Computed values

| crystal | case | theory | remark | ¹⁷O quadrupole coupling C_Q (eQV_zz/h) [MHz] | ηQ |
|---|---|---|---|---|---|
| amorphous InGaZnO4 of low density (5.24 g/cm³) | O atom (bonded to 1 In and 3 Zn at 1.91 to 2.25 Å), defect-free, quenched sample 2 | r2SCAN | such values missed their lab check; a learned potential made the glass | 2.11 | 0.66 |